With r2SCAN meta-GGA, we obtain for Sr on Hf's site next to Y on Hf's site in HfO2 [Pca21] an association energy (Sr_Hf⁰ + Y_Hf¹⁻ -> (Sr_Hf-Y_Hf)¹⁻, energy released on pairing) of 0.18 eV and an association energy (Sr_Hf²⁻ + Y_Hf¹⁻ -> (Sr_Hf-Y_Hf)³⁻, energy released on pairing) of -0.31 eV.